First-principles data

PW6B95-D3(BJ)//ωB97X-D3(BJ) gives the gas-phase reaction Mo(MeCp)(CO)2(NO) + C6H5OH → Mo(OC6H5)(CO)2(NO) + MeCpH (second reactant: a molecular model of a phenolic hydroxyl; surface modeled: an oxidised carbon mask, or a resist; MeCpH: 1-methylcyclopentadiene) (remark: not checked against measurements; the saddle lies below the separated products) an enthalpy of the singlet transition state relative to the separated reactants at 298 K of 118.1 kJ/mol.
PBE0-D3(BJ)//ωB97X-D3(BJ) gives H atom loss from gaseous Ge(O)H2 to form Ge(O)H (remark: not checked against measurements) a ΔE_diss(0 K) of 2.77 eV.
rev-vdW-DF2 predicts that the reaction Ti(CH3C(CH2)CH3)Cl3* → TiCl3* + CH3C(CH2)CH3* on Al-terminated Al3Ti(110) (remark: this method puts whole depositions too far uphill) has an energy of reaction with all species adsorbed separately of 0.19 eV.
transition-state theory on optB88-vdW//r2SCAN+rVV10 gives the reaction OctSH → C8H17S* + H* (by S-H scission, on the surface's metal atoms; OctSH = 1-octanethiol) on bare TiN(100) surface (1.78 nm² slab cell, gas phase at 10 Pa) (remark: r2SCAN+rVV10 missed its lab check on sticking probabilities; a structure isn't fully relaxed; crowded by its periodic images) an Arrhenius activation energy for reaction from the adsorbed state (250 °C) of 0.58 eV, a log10 k_fwd (k_fwd in s⁻¹, adsorbed reactant) at 250 °C of 7.6, a log10 of the reverse rate constant in s⁻¹ at 250 °C of 4.6 and a lg of the reactive collision probability at the surface at 250 °C of 0.0.
LDA gives TiO2 anatase ((001) film strained 50% of the way to the lattice of SrRuO3, space group I41/amd, the ideal anatase cell's axes a ≤ b, single domain at 0 K and fixed strain) (remark: the same calculation in r2SCAN+rVV10 missed its lab check) an avg. static dielectric constant κ of 62.7, a static out-of-plane permittivity of 26.7, an a-axis static dielectric constant of 80.7, a b-axis static dielectric constant of 80.7 and an εc(0) of 26.7.
B3LYP-D4/C-PCM predicts that the first intermediate of Si–O bond scission in Si(OH)3-OSiH3 (SiO2 cluster model) by H3PO4 in water (3 further explicit waters, etchant at 1 mol/L, associative path; at this point: adduct) has a Si–O_LG distance (LG: leaving group) of 1.710 Å.
rev-vdW-DF2 predicts that an ordered monolayer of the thiol C11H24S (R-SH → RS* + ½ H2, R = undecyl) on pristine Pt(111) (areal density 3.75 nm⁻², 1-molecule supercell) (remark: this kind of calculation missed its lab check) has a monolayer thickness (top atom of the uncoated surface to top atom of the molecules, excluding H) of 11.5 Å.
r2SCAN-D4//ωB97X-D3(BJ) gives the gas-phase metathesis of TiF4 with SiH3N(CH3)2 to form Ti(N(CH3)2)F3 and SiH3F (remark: not checked against measurements) an enthalpy of the singlet transition state relative to the separated reactants at 298 K of -4.4 kJ/mol.
LAK ΔSCF on r2SCAN geometries predicts that a Ga atom (with a share of the trapped electrons; neighbours O at 1.88, 1.90, 2.05 and 2.16 Å; nearest metal Zn at 2.91 Å; 1.86 Å from the defect) at an O vacancy (charge 0; the missing O was bonded to 1 In, 1 Ga and 1 Zn; nearest metals Zn at 1.6 Å, Ga at 1.9 Å, In at 1.9 Å, Ga at 2.6 Å and Ga at 3.0 Å) in amorphous InGaZnO4 (remark: not checked against measurements; a learned potential made the glass) has a Ga 2p core-level shift (CLS) from the mean Ga binding energy in the pristine film of -0.53 eV.
rev-vdW-DF2 predicts that the reaction Ru(tmm)(CO)3* → Ru(CH2C(CH)CH2)(CO)3* + H* on Ru(10-15) (tmm: trimethylenemethane) (remark: it probably has a faster way to split) has a dTS(C-H), breaking bond of 1.57 Å, a modulus of the imaginary harmonic frequency of the transition structure on a rigid slab of 867 cm-1, a net charge on the adsorbate at the saddle point (Bader partitioning) of -1.23 e and a ΔZPE‡ (forward) of -0.18 eV.
RPBE//rev-vdW-DF2 gives Cu(111) with adsorbed CuCl (remark: the same calculation in rev-vdW-DF2 missed its lab check on binding energies) an adsorption Gibbs free energy ΔG_ads(T, p) at T = 200 °C and p = 10 Pa, harmonic approximation of -0.51 eV, an adsorption Gibbs free energy ΔG_ads(T, p) at T = 300 °C and p = 10 Pa, harmonic approximation of -0.28 eV and an adsorption Gibbs free energy ΔG_ads(T, p) at T = 400 °C and p = 10 Pa, harmonic approximation of -0.05 eV.
r2SCAN gives the recoil ejection of F from the surface of dimerized Si(100) (2×1) carrying 6.8 F atoms/nm² on former H sites of an adlayer of one H per dimer atom (outermost F atom with 1 F-Si bond to the surface, recoil along the outward surface normal, 1.18 nm² cell, 0 K) a d(F–Si) for the bond to the surface before the kick of 1.61 Å and a pre-kick Bader charge of the kicked F of -0.85 e.
RPA+rSE@PBEsol//r2SCAN+rVV10 predicts that HfCl4/α-cristobalite SiO2(101), single-silanol density 4.9 nm⁻² (molecularly adsorbed at 0.61 per nm²) (remark: not checked against measurements) has an electronic adsorption energy ΔE_ads, exothermic negative of -1.18 eV.
r2SCAN gives a Si vacancy near the SiO2/4H-SiC interface, with SiO2 on both polar faces (4H-SiC(000-1)/SiO2, C face, interface 2, 1.3 Å inside the SiC, site coordination 4 C) (remark: one site in one model; a metastable level in HSE06; the defect moves or rebonds away from this site; the same calculation in HSE06 missed its lab check) a +1/0 trap level above the valence band edge of 4H-SiC of 2.26 eV and a 0/-1 trap level above the valence band edge of 4H-SiC of 1.98 eV.
r2SCAN molecular dynamics gives one impact of a neutral 14 eV Ar atom on graphite(0001) (incident at 60° from the normal, on a line that passes 1.42 Å from C at the top and 1.17 Å from C at the top, slab at 0 K) (remark: one trajectory, not a mean) a maximum Ar penetration depth (measured from the highest target atom, negative above it) of -1.90 Å, a minimum projectile–C separation during the impact of 2.19 Å and a maximum recoil energy Er,max of C slab atoms of 0.75 eV.
PBE0-D3(BJ)/SMD//B3LYP-D4 predicts that the aqueous cleavage of the Si-Si bond of SiH3-SiH3 (a cluster model of silicon) by water (helped by F⁻) (3 further explicit waters, etchant at 1 mol/L, direct path with no adduct) (remark: this method missed its lab check) has a Gibbs free energy of the reactant complex relative to the separated reactants at 25 °C of 31.2 kJ/mol, a ΔG of the intermediate vs. separated reactants (bond broken, new group bound to the center, 25 °C) of 86.2 kJ/mol, a Gibbs free energy of TS2 (3 H transfers) relative to the separated reactants at 25 °C of 87.3 kJ/mol and a relative Gibbs energy of the post-reaction complex (25 °C, separated reactants as zero) of -35.7 kJ/mol.
ωB97M-V//ωB97X-D3(BJ) predicts that I⁺ fragment ion production via e⁻ + SiClI2 → SiClI + I⁺ + 2e⁻ in the gas phase (remark: not checked against measurements) has a reaction threshold energy from thermochemistry at 0 K of 11.62 eV.
optB88-vdW//rev-vdW-DF2 gives the reaction SiFN(CH3)2* → SiN(CH3)2* + F* on Si-terminated hexagonal MoSi2(10-11) (remark: the same calculation in rev-vdW-DF2 missed its lab check) an energy barrier for the surface reaction from the adsorbed initial state of 0.81 eV.
PBE0-D3(BJ) predicts that the gas-phase reaction Zn(N(CH3)2)(C2H5) → ZnH(C2H5) + CH3NCH2 (remark: not checked against measurements) has a reaction enthalpy at 298 K of 113.2 kJ/mol and a reaction entropy ΔS at T = 298 K and p = 1 bar of 146 J/(mol K).
PBE0-D3(BJ)//ωB97X-D3(BJ) gives gaseous AsMe2(NHMe) (name: dimethyl(methylamino)arsine) (remark: not checked against measurements) a vertical ionisation energy (VIE) of 8.38 eV and an adiabatic ionisation energy of 7.39 eV.
HSE06 ΔSCF on r2SCAN+rVV10 geometries gives a C atom (bonded to 3 H and C) of intact adsorbed BuSH on hydroxylated monoclinic HfO2(-111), with 2.3 terminal OH and 2.3 bridging OH per nm² (coverage 0.76 per nm²) (remark: not checked against measurements) a core-level C 1s binding-energy shift (relative to C bonded to 3 H and C in gaseous BuSH) of -1.02 eV.
r2SCAN+rVV10 gives the reaction B-O + HCl → B-Cl + H-O of one molecule with one B-O bond in BPSG with an atomic ratio B:P:Si = 3:2:14 (modeled as Si28B6P4O75) (at one 1.37 Å bond between the attacked B (bonded to 3 O) and the leaving O (bonded to 1 B and 1 Si, bond angle 118°), selected for its low transition state) (remark: not checked against measurements; the glass is a bond-switching model) a pre-reaction complex (PRC) formation energy from the free gas molecule and the empty glass host of -0.59 eV.
ωB97X-D3(BJ) predicts that the gas-phase reaction MoH2Cp2 + Si(NH2)4 → MoH(NH2)Cp2 + SiH(NH2)3 (second reactant: a molecular model of an amino group; surface modeled: silicon nitride) has a ΔS of reaction at 1 bar and 298 K of 26.8 J/(mol K) and a ΔZPE of reaction of -0.7 kJ/mol.
transition-state theory on r2SCAN+rVV10 gives bis(tert-butylimido)bis(dimethylamido)molybdenum adsorbed on a full inhibitor layer of aniline (bound by aniline → C6H6N* + ½ H2; 2.6 per nm²) on bare Mo(110) surface (simulation cell cross-section 1.54 nm²) (remark: not checked against measurements; with estimated vibrations) an activation energy of non-dissociative desorption at 250 °C (Arrhenius) of 0.83 eV, a log10 of the attempt frequency for molecular desorption in s⁻¹ at 250 °C of 19.7, a log10 of the molecular desorption rate constant in s⁻¹ at 150 °C of 9.7, a log10 of the molecular desorption rate constant in s⁻¹ at 250 °C of 11.7 and a log10 of the molecular desorption rate constant in s⁻¹ at 350 °C of 12.9.